The etch step (*NH)2(*O)SiF + HF(g) + NH3(g) → (*NH)(*O)SiF2···*NH2 + NH3(g) (HF adding across the Si-N back bond, with NH3 as the proton's relay; NH in place of two of the site's O neighbours) on α-cristobalite SiO2(101) with 4.9 single silanols per nm² (1.63 nm² cell) was studied in RPBE//r2SCAN+rVV10 (remark: r2SCAN+rVV10 missed its lab check on barriers; a higher saddle may lie on the way; the saddle covers only a later part of the step), where its intrinsic activation energy (relative to the adsorbed reactant) equals 0.68 eV, its transition state energy with respect to the separated reactants equals -0.16 eV and its effective activation energy E_a,eff (largest uphill climb from any state to a later one, desorption included) equals 0.86 eV.